aqueous reaction SnF3-OSi(OH)3 + HF (Sn–O cleavage, Sn silicate cluster model), explicit solvation by 3 further H2O, 1 mol dm⁻³ etchant, mechanism in which the metal first coordinates the new ligand by ωB97M-V/C-PCM//B3LYP-D4 (remark: this method missed its lab check; the metal has fewer neighbors than in many solids, so may react far more easily than its film; the metal may hold too few waters; ωB97M-V's barriers on metals are below measured ones; forms with a further bridge, which can be much lower, were left out) => Gibbs energy barrier at 25 °C (largest rise from the reactants or any minimum reached first) 45.5 kJ/mol, log10 of the Eyring rate per bond in s⁻¹ (25 °C, 1 mol/L of etchant) 4.8
neutral Hf–O bond hydrolysis in Hf(OH)F2–OHf(OH)3 (HfO2 cluster model) in water, +3 explicit H2O, pure H2O, hydrolysis by LC-ωPBE-D3(BJ)/SMD//B3LYP-D4 (remark: this method missed its lab check; the metal has fewer neighbors than in many solids, so may react far more easily than its film; the metal may hold too few waters; ωB97M-V's barriers on metals are below measured ones; forms with a further bridge, which can be much lower, were left out) => Gibbs energy barrier at 25 °C (largest rise from the reactants or any minimum reached first) 62.1 kJ/mol, log10 of the Eyring rate per bond in s⁻¹ (25 °C, in pure water) 1.9